When ordered In$_{0.75}$Ga$_{0.25}$S in R3m is calculated with r2SCAN+rVV10, the calculated E$_g$ (direct) is 1.34 eV.

We ran DFT-HSE06 on Ca$_8$YBiS$_4$F$_{14}$ in P4mm and found that its calculated E$_g$ (direct) is 1.08 eV.

When Ga$_2$GeO$_5$ in P-1 is calculated with DFT-HSE06, the calculated E$_g$ (direct) is 4.70 eV, the calculated fundamental gap including spin–orbit effects is 4.62 eV, the crystallographic density D$_x$ is 5.72 g cm⁻³ and the energy relative to competing phases is 13 meV atom⁻¹. Experimentally, Ga2GeO5 (Pnnm) has a density of 4.98 g/cm³.

When BaMgMo$_3$O$_8$ in P6$_3$mc is calculated with DFT-r2SCAN, the calculated E$_g$ (direct) is 1.17 eV.

We ran DFT-HSE06 on GeSi2As in P-3m1 and found that its calculated E$_g$ (direct) is 1.27 eV.

We ran DFT-HSE06 on Cs2CdGeS4 in Pca21 and found that its calculated E$_g$ (direct) is 3.27 eV.

When Tl$_2$HgS$_4$ in I-42d is calculated with DFT-HSE06, the calculated E$_g$ (direct) is 1.05 eV.

When ordered CdTe$_{0.75}$Se$_{0.25}$ in P-43m is calculated with DFT-HSE06, the calculated E$_g$ (direct) is 1.44 eV.

When YWN$_3$ in C2/c is calculated with DFT-HSE06, the calculated E$_g$ (direct) is 3.54 eV.

We ran DFT-HSE06 on Cu$_3$Mg$_2$SbO$_6$ in R-3c and found that its calculated E$_g$ (direct) is 2.50 eV.

When Cs$_2$BaCdBi$_2$ in Pmc2$_1$ is calculated with DFT-HSE06, the calculated E$_g$ (direct) is 0.41 eV.

When tetragonal TlF in P4/nmm is calculated with DFT-HSE06, the calculated E$_g$ (direct) is 3.98 eV.